DFT results

| crystal | symmetry | system | functional | remark | result |
|---|---|---|---|---|---|
| Sc2In | P63/mmc | -3.6% biaxial strain in the (10-10) plane | WC | - | density of states within about 0.2 eV of the Fermi energy 1.318 states/eV per atom; energy difference ΔE with respect to the unstrained lattice 25.71 meV per atom; direction-averaged in-plane stress σ$_{ip}$ (positive for tension) -5.433 GPa |
| PtNi3Ga4 | R3 | +1.5% biaxial strain in the (0001) plane | DFT (LDA) | - | density of states within about 0.2 eV of the Fermi energy 0.338 states/eV per atom |
| AlPtRuTi | P4mm | - | DFT (LDA) | - | density of states within about 0.2 eV of the Fermi energy 0.524 states/eV per atom; mean magnitude of the group velocity on the Fermi surface 3.340 10⁵ m/s |
| Pt2GeSi | P4/mmm | at 8 GPa | revTPSS | - | density of states within about 0.2 eV of the Fermi energy 0.412 states/eV per atom; mean magnitude of the group velocity on the Fermi surface 7.414 10⁵ m/s |
| AlCuNb$_2$ | Pmmm | - | DFT-r2SCAN | - | density of states within about 0.2 eV of the Fermi energy 0.561 states/eV per atom; mean magnitude of the group velocity on the Fermi surface 4.243 10⁵ m/s |
| RhLaSi$_3$ | I4mm | +2.4% shear deformation between [100] and [001] | DFT-PBEsol | - | density of states within about 0.2 eV of the Fermi energy 0.353 states/eV per atom; energy difference ΔE with respect to the unstrained lattice 2.269 meV per atom; shearing stress 1.739 GPa |
| VTiO$_4$ | Cmmm | cell parameters taken from TiNbO$_4$ | DFT-PBEsol | - | density of states within about 0.2 eV of the Fermi energy 0.508 states/eV per atom; spin polarization P close to the Fermi level 99.77 %; largest atomic spin magnetic moment 0.795 Bohr magnetons |
| MnP-type WP | - | (001)-plane biaxial strain: +2.25%, cell clamped out of plane | AM05 | - | density of states within about 0.2 eV of the Fermi energy 0.459 states/eV per atom |
| GaSb$_3$SeTe$_5$ | Imm2 | - | DFT-r2SCAN | doubtful | density of states within about 0.2 eV of the Fermi energy 0.451 states/eV per atom |
| h-Al$_2$Ti | - | (001) plane strained biaxially by -1.5% | DFT (LDA) | - | density of states within about 0.2 eV of the Fermi energy 0.407 states/eV per atom; energy difference ΔE with respect to the unstrained lattice 5.559 meV per atom; direction-averaged in-plane stress σ$_{ip}$ (positive for tension) -3.782 GPa |
| Ge$_2$Sb$_2$O$_5$ | P$\bar{3}$m1 | - | PW91 | - | density of states within about 0.2 eV of the Fermi energy 0.095 states/eV per atom |
| Pb$_3$C$_2$Ge | P3m1 | (0001)-plane biaxial strain: +1.5%, cell clamped out of plane | DFT-PBE | - | density of states within about 0.2 eV of the Fermi energy 0.244 states/eV per atom; direction-averaged in-plane stress σ$_{ip}$ (positive for tension) 1.781 GPa |
| InCd | Pmmn | (001) plane strained biaxially by -4.5% | PBE+D3 | - | density of states within about 0.2 eV of the Fermi energy 0.412 states/eV per atom |
| CoPtFe$_6$ | P4/mmm | (110) plane strained biaxially by +1.5% | MS2 | - | density of states within about 0.2 eV of the Fermi energy 0.458 states/eV per atom; spin polarization P close to the Fermi level -33.67 %; largest atomic spin magnetic moment 2.855 Bohr magnetons |
| Mo$_3$TiN$_4$ | C2/m | - | DFT-PBE | - | density of states within about 0.2 eV of the Fermi energy 0.391 states/eV per atom |
| ZrHfN | Cmmm | uniaxial [010] strain of +2%, laterally clamped | optB86b-vdW | - | density of states within about 0.2 eV of the Fermi energy 0.476 states/eV per atom |